First-principles data

N-WF$_{5}$* on amorphous Si$_{3}$N$_{4}$ (4.3 NH$_{2}$ nm⁻², 4.3 NH nm⁻²) formed from WF$_{6}$ and N-H* by HF elimination, reaction WF5* + H2 → WHF4* + HF, 1.16 nm² surface unit cell by HSE06-D3(BJ)//r2SCAN+rVV10 (remark: not checked against measurements; its edge-sharing tetrahedra may be unusually reactive; one patch of a glass that a learned potential made; the precursor's own reaction is doubtful; the products lie above the transition state; the slab has a lower form) -> activation energy from the adsorbed state 0.99 eV, E$_{TS}$ relative to the separated reactants 0.88 eV
free-standing (001) slab of nonpolar orthorhombic (Pbcn) HfO$_{2}$ with 6 cation layers, Miller indices referred to a 4.9 × 5.7 × 5.2 Å cell, 2 H$_{2}$O adsorbed per 28 Å² surface cell on each side by one-shot HSE06 on r2SCAN+rVV10 orbitals and geometries (remark: not checked against measurements; sensitive to the arrangement of H; the k-mesh can miss a band edge) -> ionisation energy (mean of both faces) 7.84 eV, mean electron affinity of the two faces 1.30 eV, computed E$_{gap}$ (counting any surface states) 6.54 eV
gaseous GaHBr2⁺, doublet, cation of: dibromohydridogallium by ωB97X-D3(BJ) -> charge on the Ga atom from Hirshfeld population analysis (HPA) 0.64 e, charge on the H atom from Hirshfeld population analysis (HPA) 0.01 e, Hirshfeld charge on each Br atom 0.18 e, Hirshfeld spin on Ga 0.01, Hirshfeld spin on H 0.00, Hirshfeld spin population on each Br atom 0.50
gas-phase dissociation ZrCp(NMe2)3⁺ → Zr(NMe2)3 + Cp⁺ by ωB97M-V//ωB97X-D3(BJ) (remark: not checked against measurements) -> E$_{diss}$ at 0 K 5.84 eV
2H-molybdenum(IV) telluride [P6$_{3}$/mmc], Al interstitial by DD-RSH-CAM (remark: a lower state may be missing; a further charge may be stable; a charge may not be stable; this method missed its lab check) -> highest stable charge state 2 e
clean tungsten (110) surface, reaction Hf(MeCp)2Me(OMe) → C14H19HfO* + H* (by C-H scission; Hf(MeCp)2Me(OMe) = methoxo(methyl)bis(methylcyclopentadienyl)hafnium) at a full inhibitor layer of (dimethylamino)trimethylsilane (bound by SiMe3(NMe2) → SiC5H14N* + ½ H2; 2.0 per nm²), 1.48 nm² surface unit cell by rev-vdW-DF2//r2SCAN+rVV10 (remark: not checked against measurements; the inhibitors move aside, over an unknown barrier; the top may be a constrained point on the way into the layer) -> E$_{TS}$ relative to the separated reactants 0.42 eV, increase in TS energy caused by the inhibitor, relative to the uninhibited surface, each at its best site 2.81 eV
P2 adspecies on the Al termination of Al$_{3}$Ta(110) by RPBE//rev-vdW-DF2 (remark: the same calculation in rev-vdW-DF2 missed its lab check) -> formation energy ΔE$_{f}$ with respect to gaseous PH$_{3}$ and H$_{2}$ -1.44 eV
conversion of the ring substituent C(CH$_{3}$)$_{2}$ to C(CH$_{2}$)(CH$_{3}$) in adsorbed cyclo[C(C(CH$_{3}$)$_{2}$)CHCHC(CH$_{3}$)CHCH] by O*, with formation of OH*, on Ru(0001) by optB88-vdW//rev-vdW-DF2 (remark: not checked against measurements) -> reaction energy with each species adsorbed separately 0.36 eV
4H-SiC [P63mc], Rh on Si's site, 4H polytype, hexagonal (h) Si site, charge +1, no free-carrier scattering, 1e20 defects/cm³, averaged over directions by PBEsol (partly with r2SCAN force constants) + T-matrix and Boltzmann transport (remark: the same calculation in r2SCAN missed its lab check on dopants that give free carriers; the defect's scattering is probably a little low; from a small supercell, whose images affect the defect strongly) -> 200 K lattice thermal conductivity 250 W/mK, 400 K lattice thermal conductivity 122 W/mK, 600 K lattice thermal conductivity 84.8 W/mK
amorphous phase of In-Ga-Zn-O with 3:1:2 cation stoichiometry, O atom (bonded to 2 In and 2 Zn at 1.98 to 2.21 Å) (the higher in coupling of 2 such), defect-free, melt-quenched sample 2 by HSE06 on r2SCAN geometries (remark: such values missed their lab check; a learned potential made the glass; the sign means little, as η is near 1) -> ¹⁷O quadrupolar coupling constant C_Q 2.14 MHz
gas-phase reaction MoHBr3 → MoBr2 + HBr by transition-state theory on r2SCAN-D4//ωB97M-V (remark: not checked against measurements; the products need a change of spin) -> log10 of the first-order rate coefficient at the high-pressure limit, in s⁻¹, at 200 °C -15.7, log10 of the first-order rate coefficient at the high-pressure limit, in s⁻¹, at 300 °C -10.4, log10 of the first-order rate coefficient at the high-pressure limit, in s⁻¹, at 400 °C -6.7
amorphous In-Zn oxide (In:Zn = 1:1), O atom (neighbours Zn at 1.92 Å (which has 4 O), Zn at 2.02 Å (4 O), Zn at 2.07 Å (4 O), In at 2.16 Å (5 O)), defect-free, quenched sample 1, 1 eV broadening, energy scale calibrated to ZnO's measured peak by r2SCAN with half a core hole (remark: not checked against measurements; a learned potential made the glass) -> absolute height of the 1st of 2 peaks in the oxygen K-edge absorption spectrum 1.30 Mb, oxygen K-edge photoabsorption cross section at peak 2 of 2 0.90 Mb